Simulation summary

[r²SCAN+rVV10//rev-vdW-DF2] dissociation of adsorbed Ir(CH₂CHCH₂)₃ to adsorbed Ir(CH₂CHCH₂)₂ and CH₂CHCH₂ on the Ir(111) surface with CO preadsorbed at a coverage of 5.6 nm⁻², supercell area of 1.61 nm² (remark: the same calculation in rev-vdW-DF2 missed its lab check on clean surfaces' barriers; the barrier may be too high, as the path starts above the reactants' lowest state; any barrier to entering the layer is left out; no saddle was found on the path): maximum energy along the proposed reaction path, relative to the gas-phase reactant = -1.06 eV
[HSE] aluminum nitride (AlN), defect pair of Y at the Al position and a N monovacancy (YAl–VN), charge -1, spin 1, about Cs symmetry, nucleus: Al with 3 N at 1.90 to 1.95 Å, 2.91 Å from the atom with the most spin, mean of 2 alike (remark: the ground state is unsure; the isotropic part lacks core polarization): aluminum-27 A-tensor principal value closest to zero = 140 MHz, principal ²⁷Al hyperfine coupling of second-largest magnitude = 145 MHz, principal ²⁷Al hyperfine coupling of largest magnitude = 170 MHz
[r²SCAN] O at the coincidence interface of Ir(111) with N-terminated TiN(111), one solute atom per 1.02 nm², matched at 16:13 surface cells, rotated by 13.9°, TiN strained by 0.8% and 0.8% (remark: not checked against measurements; an idealized interface, with no sites tried inside the TiN): lowest segregation energy, referenced to a substitutional site in bulk Ir (negative values favour segregation) = -2.56 eV
[r²SCAN] ferroelectric LiNbO3 in R3c, Zr on Nb's site: nearest-neighbor Zr-O distance (charge state +1) = 1.98 angstrom, distance of the Zr atom from the lattice site, charge +1 = 0.13 angstrom
[RPBE] a 5-atom Zn cluster on Al(111), lowest form found, unreacted with the surface (remark: the same calculation in r2SCAN+rVV10 missed its lab check; a larger cell may hold a lower, longer shape): energy released per atom when isolated adatoms aggregate into the cluster (positive if exothermic) = 0.21 eV, dissociation energy for loss of one atom as an isolated adatom = 0.28 eV, E_form per atom (vs. bulk metal) = 0.11 eV, E_b/n relative to isolated gas-phase atoms (positive = bound) = 0.63 eV, fragmentation energy into adsorbed clusters of 3 and 2 atoms = 0.40 eV
[rev-vdW-DF2] reaction Zr(N(CH3)2)3(Cp)* → Zr(N(CH3)2)3* + (Cp)* on Si-terminated ZrSi2(021) (axes c < a < b) (remark: this method missed its lab check; the path may rise further; only an estimate, as no saddle converged): E_TS − E_IS, with the adsorbed reactant as initial state = 1.01 eV, E_TS − E(gas-phase reactant) = -0.36 eV
[B3LYP-D4/C-PCM with no outer waters] [Fe(C₁₀H₁₃N₂O₈)(H₂O)] species in an aqueous medium, distorted octahedral, sextet, ligand bound by 2 amine N and 3 carboxyl O, protonated at carboxyl O; ligand, in any protonation state: ethylenediaminetetraacetate: O-H bond distance (most positive H) = 0.972 angstrom, ZPVE = 724.6 kJ mol⁻¹, coordination number of Fe = 6
[RPBE ΔSCF on r²SCAN+rVV10 geometries] bare TiN(100), Cl atom (in Cl3Si; bonded to Si; one of 2 alike) of the adsorbed product of the step Si2Cl6 → SiCl3* + SiCl3* (SiCl3 = trichlorosilyl), coverage 0.86 per nm² (remark: not checked against measurements; the product may have lower forms; a charge-transfer final state, so the main line may lie higher): Cl 2p3/2 binding energy shift relative to Cl bonded to Si in gas-phase Si₂Cl₆ (work function of the adsorbate-free surface added) = -3.89 eV